DFT results

When one Cl atom replacing one O atom in amorphous In-Ga-Zn oxide (In:Ga:Zn atomic ratio 2:1:1) (mean over sites, E_F = E_c, versus ½Cl2 and ½O2) is calculated with HSE06 (relaxed in HSE06) (remark: a learned potential made the glass; not checked against measurements), the E^f (q = +1) is 2.00 eV.
We ran rev-vdW-DF2 on CHCCHCCHC adsorbed on Rh(100) (remark: this method missed its lab check) and found that its reaction energy of formation from gaseous CH4 and gaseous H2 is 5.54 eV.
When F on O's site in amorphous In-Zn oxide (In:Zn = 1:2) (at an O site originally bonded to Zn at 1.92 Å, Zn at 1.99 Å, Zn at 2.08 Å, In at 2.10 Å, Fermi level at the conduction band minimum, against ½F2 and ½O2) is calculated with HISS (remark: a learned potential made the glass; not checked against measurements; one site in one model), the E^f (q = +1) is -1.03 eV.
We ran HISS on Zn on Al's site near the interface of amorphous Al2O3 on amorphous InGa3Zn2O8 (1.5 Å into the amorphous Al2O3 from interface 1, at a site bonded to 4 O, Fermi level at the VBM of amorphous InGa3Zn2O8, against hcp Zn and fcc Al) (remark: one site in one model; a hybrid's energy for a metal is a doubtful reference; not checked against measurements) and found that its defect formation energy E_f for q = 0 is 6.02 eV and its defect formation energy E_f for q = -1 is 7.20 eV.